Calculated properties

orthorhombic titanium silicide TiSi2 (Fddd), vanadium-on-Si substitution, a < b < c | RPBE + defect scattering theory (remark: not checked against measurements) | residual resistivity in the dilute limit (averaged over directions): 26.8 μΩ cm per at.%
amorphous In-Zn oxide (In:Zn = 1:3), 18 In atoms, defect-free, quenched sample 3 | r2SCAN (remark: not checked against measurements; a learned potential made the glass) | mean initial-state In 1s binding-energy shift (of the 10 bonded to 5 O, relative to the mean of all): 0.12 eV | mean initial-state In 1s binding-energy shift (of the 8 bonded to 6 O, relative to the mean of all): -0.15 eV
an extra Ru atom in amorphous ZrO2, charge +3, mean over cells' lowest sites | r2SCAN (remark: this method missed its lab check; a learned potential made the glass) | distance from Ru to its nearest atom: 1.98 Å
elementary step SiBr2Cl* + * → SiBrCl* + Br* on tetragonal WSi2(112) with Si termination | r²SCAN+rVV10//rev-vdW-DF2 (remark: not checked against measurements) | reaction energy (each species adsorbed separately): -0.54 eV
tetragonal intermetallic Al3Ti (I4/mmm), free-standing wire, 0.79 nm across and running along [100],, D022 structure, 12 atoms per repeat, as Al9Ti3, 300 K, current along the wire | RPBE on rescaled r²SCAN geometries (remark: not checked against measurements; very sensitive to the Fermi level) | ballistic conductance: 1.60 G₀ | ballistic conductance per cross-sectional area: 0.246 ×10¹⁵ S/m² | ratio to the bulk's ballistic conductance per area: 0.459 | ratio to the bulk's conductivity (at the same constant relaxation time): 0.175 | share of the ballistic conductance in the majority spin channel: 50 %
the reaction SiH3CH3* → SiH2CH3* + H* on Si-terminated ZrSi2(021) (axes c < a < b) | rev-vdW-DF2 (remark: not checked against measurements) | reaction energy (each species adsorbed separately): -1.34 eV
hydrogenated a-Si containing 10 atomic percent hydrogen (represented by H12Si108), reaction Si-H + HF → Si-F + H2 of one molecule with one Si-H bond, at one 1.5 Å bond picked for a low product, with the attacked Si bonded to 1 H and 3 Si, and the leaving H to 1 Si | r²SCAN+rVV10 (remark: this method missed its lab check on reaction energies; a learned potential made the glass; some cells of the glass have a lower form) | free energy of reaction (each gas at 1 bar, with the by-product removed to the gas, 25 °C): -1.18 eV | free energy of reaction (each gas at 1 bar, with the by-product removed to the gas, 400 °C): -1.12 eV | free energy of reaction (each gas at 1 bar, with the by-product removed to the gas, 900 °C): -1.05 eV
aqueous conversion of [Zr(SO3)(OH)2(H2O)4] (dodecahedral, singlet, ligand bound by 2 O) to [Zr(SO3)(OH)2(H2O)3] (pentagonal bipyramidal, singlet, ligand bound by 2 O), balanced by liquid water; ligand, in any protonation state: sulfite | LC-ωPBE-D3(BJ)/SMD//B3LYP-D4 with no outer waters (remark: not checked against measurements) | standard Gibbs energy change at 25 °C: -27.9 kJ/mol
wurtzite AlN with Mg on 2.08% of the cation sites and O on 2.08% of the anion sites, stress-free, one quasi-random Al47MgN47O cell, single domain | r²SCAN+rVV10 (remark: not checked against measurements) | elastic constant C11: 401 GPa | elastic constant C12: 140 GPa | elastic constant C13: 108 GPa | elastic constant C33: 375 GPa | elastic constant C44: 120 GPa
La/Al co-doped SrTiO3 perovskite (1 La replacing Sr and 1 Al replacing Ti per 4 f.u.), (001) thin film with +1% in-plane biaxial strain, most stable arrangement tested, P1 phase, a ≤ b in pseudocubic notation | PBEsol (remark: the same calculation in r2SCAN+rVV10 missed its lab check; for one orientation of the dopants; the cell is polar, so this may be a frozen ferroelectric's response; r2SCAN+rVV10 missed a lab check of how strain shifts anatase's soft mode; omits the quantum motion that keeps real SrTiO3 non-polar) | soft-mode frequency along a: 30 cm-1 | soft-mode frequency along b: 30 cm-1 | soft-mode frequency along c: 155 cm-1 | soft-mode share of the ionic permittivity along a: 0.15 | soft-mode share of the ionic permittivity along b: 0.50 | soft-mode share of the ionic permittivity along c: 0.19
thermal ALD of Ir on Ir(111) from Ir(C2H4)2(acac), then O2, then NH3, doses: 10 Pa for 2 s then 100 Pa for 10 s then 100 Pa for 10 s, with 5 s purges, acac: acetylacetonate | a mean-field microkinetic model on optB88-vdW//rev-vdW-DF2 (worse than guessing on published processes) (remark: this model missed its lab check; the model has no sink for the precursor's carbon, so any that stays limits growth; self-limited growth) | net Ir growth per cycle (300 °C): 2.7 atoms/nm²
the reaction CN* → C* + N* on Co(0001) | rev-vdW-DF2 | C-N distance in the transition state (breaking bond): 1.82 Å | magnitude of the transition state's imaginary frequency (rigid slab): 592 cm-1 | net Bader charge on the adsorbate in the transition state: -1.21 e | zero-point correction to the forward barrier: -0.05 eV
bare α-Al2O3 (0001) substrate, surface Al atom (bonded to 5 O; 1.6 Å below the adsorbate-free surface's top heavy atom) beside reacted NbCl5 (split into Cl4Nb (on Al and O) and Cl (on Al)), θ = 0.73 nm⁻² | PBEsol ΔSCF on r²SCAN+rVV10 geometries (remark: its lab check passed, but had no case like this; other products may be lower) | core-level Al 2p3/2 binding-energy shift (relative to the substrate's own line): 0.62 eV
reaction Sc(Me-amd)3(g) + 3/2 [AlH(CH3)2]2(g) → Al3Sc(s) + 3 CH3CHNCH3(g) + 3/2 C2H4(g) + 3 HCN(g) + 3 H2(g) + 3 CH4(g), Me-amd: N,N'-dimethylacetamidinate | RPBE//rev-vdW-DF2 (remark: this method missed its lab check, putting depositions too far uphill) | electronic reaction energy: 6.61 eV | reaction free energy with each gas at 1 bar (200 °C): -1.03 eV | reaction free energy with each gas at 1 bar (300 °C): -2.44 eV | reaction free energy with each gas at 1 bar (400 °C): -3.84 eV
clean Si0.75Ge0.25(001)-(2×1), coherently strained to the Si lattice constant (−1.0%), reaction GeH4(g) → GeH3* + H* (dissociative adsorption) at the two atoms of one dimer (bare Ge and bare Ge), 2.36 nm² simulation cell | rev-vdW-DF2//r²SCAN+rVV10 (remark: not checked against measurements; one random arrangement of the alloy) | adsorption energy before reaction (negative if bound): -0.36 eV | reaction energy (from the separated reactants to the product): -1.40 eV
gaseous CHF2OCH3, name: difluoromethyl methyl ether | B2GP-PLYP-D3(BJ)//ωB97X-D3(BJ) (remark: not checked against measurements; the ion is at best metastable) | adiabatic electron affinity (the anion is in loosely held pieces): 0.04 eV | anion vertical detachment energy (the anion is in loosely held pieces): 4.62 eV
gaseous InBr3(C2H4), name: tribromo(ethylene)indium | binary-encounter-Bethe (BEB) theory on Hartree-Fock orbitals with an ωB97M-V threshold (remark: not checked against measurements) | peak total electron-impact ionization cross section: 20.5 Å² | electron energy at the peak of the ionization cross section: 66 eV
3C-SiC, C_i center, 3C polytype, charge state 0, S = 1, approximately D2d symmetry | DD-PBE0 on HSE06 geometries | net spin on all the C atoms: 1.65 electrons | net spin on all the Si atoms: 0.35 electrons
the gas-phase dissociative ionization e⁻ + ZrCl3(NC4H8) → ZrCl3 + NC4H8⁺ (rearranged) + 2 e⁻, ligand: pyrrolidino | B2GP-PLYP-D3(BJ)//ωB97X-D3(BJ) (remark: not checked against measurements) | thermochemical threshold energy at 0 K: 9.18 eV
an O vacancy with added 2 F near the interface of amorphous HfO2 on amorphous In3GaZn2O8, 0.5 Å into the amorphous In3GaZn2O8 from interface 2 | HISS (remark: one site in one model; shallow levels aren't counted) | stable charge across the gap of amorphous In3GaZn2O8: 0.00 e
(2×1)-reconstructed Si(100) carrying one H on every dimer atom, etch step (*Si)2(*SiH)SiH + H2O(g) → (*Si)(*SiH)SiH(OH) + *SiH (H2O breaking the Si-Si back bond), in-plane supercell area: 1.18 nm2 | HSE06-D3(BJ)//r²SCAN+rVV10 (remark: not checked against measurements) | adsorption energy before reaction (negative if bound): -0.22 eV | reaction energy (from the separated reactants to the product): 0.07 eV
Cd at the Σ9 (221)[1-10] symmetric tilt grain boundary in fcc Al, one solute atom per 0.96 nm² | r2SCAN (remark: only its sign was checked against measurements) | Rice-Wang change in the work of separation per solute atom (negative if embrittling) (solute left where the cleavage finds it): -0.38 eV | change in the work of separation per area (solute left where the cleavage finds it): -0.06 J/m²
low-density amorphous InGaZnO4 (5.53 g/cm³), H atom (neighbours Zn at 1.82 Å (which has 3 O), In at 1.90 Å (4 O); nearest O at 2.58 and 2.73 Å) at an O vacancy holding one H (charge +1; as H on metal; the missing O was bonded to 1 In, 1 Ga and 1 Zn; nearest metals Zn at 1.9 Å, In at 2.1 Å, Ga at 2.7 Å, Zn at 3.4 Å and Zn at 3.4 Å) | r2SCAN (remark: such values missed their lab check, which had only other elements; a learned potential made the glass; includes a lasting rearrangement of the glass) | quadrupole coupling C_Q of ²H: 0.049 MHz | field-gradient asymmetry η: 0.25
Ga–Sb bond cleavage in GaCl2(H2O)-SbH2 (a cluster model of GaSb) by HCl in aqueous solution, 3 extra explicit H2O, preassociated etchant at 1 mol/L, alternative to the lowest path found, direct route, no adduct | LC-ωPBE-D3(BJ)/SMD//B3LYP-D4 (remark: this method missed its lab check; the metal has fewer neighbors than in many solids, so may react far more easily than its film; the metal may hold too few waters; ωB97M-V's barriers on metals are below measured ones) | Gibbs energy barrier at 25 °C (largest rise from the reactants or any minimum reached first): 59.4 kJ/mol
the gas-phase reaction SbMe2(NiPr2) → SbMe2 + NiPr2 | PBE0-D3(BJ) | Sb-N distance to the leaving ligand in the reactant: 2.028 Å | total Wiberg-Mayer bond order to the leaving ligand: 0.86 | relaxed force constant of the bond that breaks: 261 N/m | Bader charge on the leaving ligand in the reactant: -0.54 e | electronic dissociation energy to unrelaxed fragments: 234 kJ/mol
WO2Cl2(ads) on W(110) | detailed balance with unit sticking on r²SCAN+rVV10//rev-vdW-DF2 (remark: the same calculation in rev-vdW-DF2 missed its lab check on binding energies; a pose with a barely broken bond is lower; some starts fell apart, so it may be short-lived) | log10 of the desorption rate constant in s⁻¹ (200 °C): -30.6 | log10 of the desorption rate constant in s⁻¹ (300 °C): -22.2 | log10 of the desorption rate constant in s⁻¹ (400 °C): -16.3
amorphous indium gallium zinc oxide with an atomic ratio of In:Ga:Zn = 10:1:1, In atom (bonded to 6 O at 2.12 to 2.20 Å), quenched structure 1, no defects | LAK on r²SCAN geometries (remark: such values missed their lab check, which had only other elements; a learned potential made the glass) | quadrupole coupling C_Q of ¹¹⁵In: 109 MHz
Cu2O (Pn-3m), Mg on Cu's site, in its lowest form at each charge | HSE06 (remark: the supercell may bias an open shell's anisotropy; not checked against measurements) | transition level above the valence band top at a hydrostatic volume change of -1.5% (+1/0): 1.552 eV | transition level above the valence band top at a hydrostatic volume change of +1.5% (+1/0): 1.514 eV | transition level above the valence band top at -2% biaxial strain in the (001) plane in the most favourable orientation (+1/0): 1.474 eV | transition level above the valence band top at +2% biaxial strain in the (001) plane in the most favourable orientation (+1/0): 1.416 eV | transition level above the valence band top at -1% strain under uniaxial stress along [110] in the most favourable orientation (+1/0): 1.517 eV | transition level above the valence band top at +1% strain under uniaxial stress along [110] in the most favourable orientation (+1/0): 1.507 eV
aqueous species In(C4H5O6)(H2O)5²⁺, octahedral, singlet, ligand bound by 1 carboxyl O, protonated at alcohol O ×2 and carboxyl O; ligand, in any protonation state: L-tartrate | B3LYP-D4/C-PCM with no outer waters | O-H bond length of the most positive H: 0.974 Å | zero-point energy: 602.1 kJ/mol | coordination number of In: 6
methylated amorphous SiO2 with 2.8 × 10¹⁴ Si-CH3/cm² and 1.4 × 10¹⁴ OH/cm² (SiOCH model), reaction C-H* + RuO4 → C-(RuO4·H)* at a full inhibitor layer of octylphosphonic acid (bound by OctPO3H2 + OH* → PC8H18O3* + H2O; 0.7 per nm²), cell footprint 1.45 nm², gas pressure set to 10 Pa | transition-state theory on optB88-vdW//r²SCAN+rVV10 (remark: not checked against measurements; an unconfirmed saddle; one patch of a glass that a learned potential made; the slab may have a lower form; with estimated vibrations) | log10 of the net rate per site in s⁻¹, ignoring competing reactions (150 °C): -7.9 | log10 of the net rate per site in s⁻¹, ignoring competing reactions (250 °C): -6.5 | log10 of the net rate per site in s⁻¹, ignoring competing reactions (350 °C): -6.9
tetragonal-phase (P4mm) BaTiO3(001) with SrO-terminated SrRuO3(001) top and bottom contacts shorted together, 17 cation planes thick, ending in TiO2, cubic perovskite SrRuO3 strained to fit the film, abrupt single-domain model, with Zr in place of all the outermost cations at its top interface, polarized toward the top interface | TASK on r²SCAN+rVV10 geometries (remark: not checked against measurements) | out-of-plane electric field in the film (negative if it opposes the polarization): -1.9 MV/cm
gaseous In(PH3)⁺, singlet, cation of: (phosphine)indium | ωB97X-D3(BJ) | In-P distance: 2.959 Å